- CsZnCd3PAs2 (Fmmm): N12 (remark: doubtful: the cell and its end members may not have kept one structure) E_mix (ref. CsZn4PAs2 and CsCd4PAs2, both P4/mmm) 20.52 meV atom⁻¹